Simulation summary

ULi3O4 [I4/mmm, no. 139], +3% [100] uniaxial strain by PBEsol → volume 10 Å³/atom